DFT results

Compound, Method, Remark, Result
one adsorbed Mn atom on a (111)-oriented Ir substrate compressed by 3% along both in-plane directions, RPBE, not checked against measurements, hopping barrier along the easiest diffusion direction 0.145 eV
single W adatom on Ta(110) with 0.25 ML Pd substituted into the top layer, PBEsol, not checked against measurements; the added element's arrangement is assumed, hopping barrier along the easiest diffusion direction 1.337 eV; activation barrier for atomic exchange between the adatom and the surface layer 0.993 eV
a single Ru adatom on Pt(111) with a quarter monolayer of Cl, r2SCAN+rVV10, "not checked against measurements; the adatom is metastable, as it's lower once it enters or rearranges the surface; it may sink or react before it hops; it has partly or wholly broken a bond of the surface; functionals disagree on its spin; the slab's magnetism may be an artefact; the clean slab's structure differs between functionals; the added element's arrangement is assumed", hopping barrier along the easiest diffusion direction 0.380 eV
a single W adatom on Cu(111) under 3% of biaxial compression, r2SCAN+rVV10, not checked against measurements, hopping barrier along the easiest diffusion direction 0.024 eV
gold adatom on tungsten (100), r2SCAN+rVV10, this method missed its lab check on barriers; the slab's magnetism may be an artefact, hopping barrier along the easiest diffusion direction 0.449 eV